Sc6P3As2Sb (P-1, triclinic), Hf_Sc center (next to 2 As, 3 P and 1 Sb), 1/18 substitution by HSE06 => substitutional energy 0.4 eV
Zr2Pt2GeSi (R3m, rhombohedral) by PBEsol => elastic constant C44 60.52 GPa, Poisson's ratio (Hill) 0.321, polycrystalline longitudinal sound velocity 5.057 km s⁻¹, S-wave velocity of the polycrystalline material 2.595 km s⁻¹, Debye temperature from elastic wave velocities 324.7 K
Cd4HgSSe4 (Imm2) by HSE06 => unit-cell parameter a 4.317 Å, unit-cell parameter b 4.316 Å, c 30.44 Å, ρ 5.845 g/cm3, mean NN distance 2.631 Å, shortest nearest-neighbor distance 2.569 Å
CaIrO3-type MgSiO3, Co_Mg center, 1/6 substitution by PBEsol => calculated HOMO-LUMO gap 0.552 eV
MnP-type WP (Pnma), (110) surface, 7.0 Å film by r²SCAN => WF 4.7 eV
InSb5Te9 (Cm, monoclinic), sheet, 2L by HISS (remark: doubtful) => valence band maximum below the vacuum level 5.3 eV
SrLa2 (P-3m1, trigonal) by r2SCAN+D4 => average DOS within approximately ±0.2 eV of the Fermi level 1.366 states/eV per atom, Fermi velocity averaged over the Fermi surface 2.390 10⁵ m/s
CsAuSe3 (C2/c, monoclinic), (001)-oriented surface, thickness t = 14.1 Å by PBEsol => calculated smallest valence-to-conduction band gap at the same k-point 1.282 eV